Computed values

1. H at the Σ3 STGB (boundary plane (111), tilt axis [1-10]) in bcc W, solute concentration per unit boundary area: 1.44 nm⁻²: r2SCAN (remark: this method missed its lab check) lowest segregation energy E_seg,min with respect to the most stable solute site in bulk W (negative if bound) -1.18 eV